Al$_{7}$BN$_{8}$ (space group Cm), Gd at the B position, alloy with ordered site occupancies
functional: DFT (r2SCAN)
number of unpaired non-4f electrons (q = +1): 1
number of unpaired non-4f electrons (q = 0): 0.0